Ti substituting for Si at the coincidence interface of tetragonal MoSi2(110) with Ti-terminated TiN(111), one solute atom per 0.71 nm², matched at 4:9 surface cells, rotated by 0.1°, TiN strained by 0.9% and 0.6% | PBEsol (remark: the same calculation in r2SCAN missed its lab check; an idealized interface, with no sites tried inside the TiN; the conductor would break within itself first) | Rice-Wang strengthening energy per solute atom (positive = strengthening, negative = embrittling), solute remaining on the TiN surface 2.03 eV
Pca2_1 Hf0.5Zr0.5O2(111) ferroelectric capacitor with Rh(111) electrodes under short-circuit boundary conditions, 6 cation planes thick, ordered alloy, fcc Rh strained to fit the film, abrupt single-domain model, polarization counted from cubic fluorite, polarized from bottom to top, with one O vacancy just above cation plane 4 from the bottom (by its place in the cubic fluorite), on a site that is threefold in the bulk, one per 45 Å², neutral cell | r2SCAN+rVV10 (remark: not checked against measurements; the defect may be spread over several sites) | distance between the vacant site and its nearest Zr neighbour in the relaxed structure 2.02 Å | distance between the vacant site and its nearest O neighbour in the relaxed structure 1.65 Å | distance between the vacant site and its nearest Hf neighbour in the relaxed structure 2.26 Å